Simulation summary

tetragonal PdPt₂Ni₉ (P4/mmm, No. 123)
functional: SevenNet-l3i5 (machine-learned potential)
lowest optical phonon at the zone centre (negative if imaginary): 73.00 cm⁻¹

trigonal CrZrN₂ (P-3m1, No. 164)
functional: PBE
remark: not the ground state
lowest optical phonon at the zone centre (negative if imaginary): 163.3 cm⁻¹

cubic perovskite yttrium orthoaluminate (Pm-3m, No. 221)
functional: PBEsol
lowest optical phonon at the zone centre (negative if imaginary): -80.09 cm⁻¹

orthorhombic tantalum(V) oxide (Ta₂O₅) (Cmmm, No. 65), ε_biax = +1.5% in the (001) plane
functional: PBE
remark: doubtful
lowest optical phonon at the zone centre (negative if imaginary): -55.50 cm⁻¹

rhombohedral indium monosulfide (InS) (R3m, No. 160), lattice parameters set to InSe values
functional: LDA
lowest optical phonon at the zone centre (negative if imaginary): 44.61 cm⁻¹

trigonal ZnCd₂S₃ (P3m1, No. 156)
functional: PBE
lowest optical phonon at the zone centre (negative if imaginary): 38.23 cm⁻¹

orthorhombic ordered AlP₀.₅As₀.₂₅Sb₀.₂₅ (Pmm2, No. 25), +0.5% [100] uniaxial strain
functional: PBE
lowest optical phonon at the zone centre (negative if imaginary): 71.77 cm⁻¹

trigonal Be₂PI (P3m1, No. 156), lattice parameters set to Be₂AsI values
functional: PBE+D3(BJ)
lowest optical phonon at the zone centre (negative if imaginary): 73.17 cm⁻¹
mean electronic relative permittivity: 6.182
long-wavelength refractive index (mean over directions): 2.486
birefringence (extraordinary less ordinary index): -0.132

cubic AgAuPd₂ (Fm-3m, No. 225)
functional: LDA
lowest optical phonon at the zone centre (negative if imaginary): 130.9 cm⁻¹

monoclinic PTaBr₈ (P2/m, No. 10)
functional: r2SCAN+D3(BJ)-ATM
lowest optical phonon at the zone centre (negative if imaginary): -106.2 cm⁻¹

L10 titanium aluminide
functional: PBEsol
lowest optical phonon at the zone centre (negative if imaginary): 271.7 cm⁻¹

tetragonal NiCoVSi₆ (I4mm, No. 107)
functional: MACE-MPA-0 (machine-learned potential)
lowest optical phonon at the zone centre (negative if imaginary): 137.1 cm⁻¹

trigonal Ge₅Si (P3m1, No. 156), ε_biax = +1% in the (0001) plane
functional: PBEsol
lowest optical phonon at the zone centre (negative if imaginary): 54.96 cm⁻¹

CsCuBr3 (P63/mmc)
functional: PET-OMat-S (machine-learned potential)
lowest optical phonon at the zone centre (negative if imaginary): -64.64 cm⁻¹

tetragonal iridium dioxide (IrO₂) (P4₂/mnm, No. 136), (001) in-plane biaxial strain of +1.5%, no out-of-plane cell relaxation
functional: PBEsol
lowest optical phonon at the zone centre (negative if imaginary): 176.8 cm⁻¹

ZrHfO4 (P-4m2), +1% biaxial strain in the (001) plane
functional: PET-MAD-S 1.6 (machine-learned potential)
lowest optical phonon at the zone centre (negative if imaginary): 35.19 cm⁻¹

rhombohedral antimony tritelluride (Sb₂Te₃) (R-3m, No. 166), at 1.5 GPa
functional: PBE+D3(BJ)
lowest optical phonon at the zone centre (negative if imaginary): 56.05 cm⁻¹

Mg3CdZn2O6 (P3m1)
functional: SevenNet-l3i5 (machine-learned potential)
lowest optical phonon at the zone centre (negative if imaginary): 45.03 cm⁻¹

tetragonal tantalum phosphide (TaP) (I4₁md, No. 109)
functional: PET-OMAD-S (machine-learned potential)
lowest optical phonon at the zone centre (negative if imaginary): 134.7 cm⁻¹

BaTeO3 (P21/m)
functional: PBEsol
lowest optical phonon at the zone centre (negative if imaginary): 39.87 cm⁻¹
mean electronic relative permittivity: 4.179
long-wavelength refractive index (mean over directions): 2.044

tetragonal ordered Sn₀.₂₅Si₀.₇₅ (P-4m2, No. 115)
functional: SevenNet-l3i5 (machine-learned potential)
lowest optical phonon at the zone centre (negative if imaginary): 128.1 cm⁻¹

cubic Ti₃SiGe₄ (P-43m, No. 215)
functional: PBE
lowest optical phonon at the zone centre (negative if imaginary): -45.39 cm⁻¹

tetragonal ordered Nb₀.₅Ta₀.₅C (P4/mmm, No. 123), lattice parameters set to HfTaC₂ values
functional: PBEsol
lowest optical phonon at the zone centre (negative if imaginary): 169.2 cm⁻¹

monoclinic ordered Ge₀.₁₂₅Si₀.₈₇₅ (Cm, No. 8), at 2 GPa
functional: GFN1-xTB (tight binding)
lowest optical phonon at the zone centre (negative if imaginary): 77.85 cm⁻¹